First-principles data

According to HSE06, Zn2Cd3SSe4 (Imm2) (+0.75% biaxial strain in the (001) plane) has a lattice constant a of 4.200 Å, a lattice constant b of 21.12 Å, a lattice constant c of 5.857 Å, a density of 5.217 g/cm³, a mean distance to the nearest neighbour of 2.504 Å and a shortest distance from Zn to its first shell of neighbours of 2.472 Å.

According to SOGGA, La2RuSe (R-3m) has a density of states within about 0.2 eV of the Fermi level of 0.471 states/eV per atom.

According to RS-DDH, Sc2S3 (R-3c) (biaxially strained by +1.6% in the (11-20) plane, cell otherwise fixed) has a calculated band gap of 2.59 eV. In experiments on unstrained Sc2S3 (Fddd), the band gap is 2.8 eV.

At the PBEsol level, ZnAlAsS (R3m) (-2.4% biaxial strain in the (0001) plane) shows a volume of 20.3 Å³ per atom.

At the PBEsol level, MgLaCuP2 (P3m1) (under biaxial strain of -2.4% in the (11-20) plane) shows an energy relative to the unstrained cell of 12.26 meV/atom and a mean in-plane stress, positive in tension of -4.223 GPa.

At the r2SCAN level, PtPd (P6_3/mmc) (using the PtAu cell parameters) shows a resistivity times mean free path, ρλ (in the basal plane) of 4.264 10⁻¹⁶ Ω m² and a resistivity times mean free path, ρλ (along c) of 9.085 10⁻¹⁶ Ω m².

At the HSE06+D3(BJ) level, VS2 (P6_3/mmc) shows a volume of 16.3 Å³ per atom.

At the mBJ level, CaAlGaTe4 (Ama2) shows a calculated band gap of 1.37 eV.